Formula; Symmetry; System; Functional; Result
NiPTa; P6₃/mmc, #194; at the lattice parameters of HfNiP; LDA (VWN); "electronic DOS in a window of about ±0.2 eV centered on the Fermi energy 0.330 states/eV per atom; maximum site-projected spin moment 0.000 μB"
AlCaHfIr₂; I4̄m2, #119; -; LDA; calculated bandgap 0.0 eV